Simulation summary

rearranged form of bare monoclinic HfO2(001), then modified (added HCl: 0.9 per nm²), recoil ejection of Cl from the surface, kick along the outward normal to the Cl atom, which has 2 Cl-Hf bonds to the surface and lies 0.86 Å below the highest atom, 1.06 nm² cell at 0 K by r2SCAN molecular dynamics (remark: not checked against measurements; the fragment may still share charge with the slab where its flight was stopped) => recoil ejection threshold 6.87 eV, recoil threshold in units of the frozen-atom removal energy 1.16
initially clean Mo(110) surface with N at a coverage of 4.8 × 10¹⁴ cm⁻², recoil ejection of MoN from the surface, kick along the outward normal to the group MoN as a whole with ligands that it shared with its neighbours, which has 10 Mo-Mo, 1 Mo-N and 2 N-Mo bonds to the surface and whose Mo lies 0.94 Å below the highest atom, 0.84 nm² cell at 0 K by r2SCAN molecular dynamics (remark: this method missed its lab check on differences between elements' cohesive energies; the threshold for a recoil of one of its atoms alone could be quite different) => threshold recoil energy (at which the Mo leaves as Mo) 10.7 eV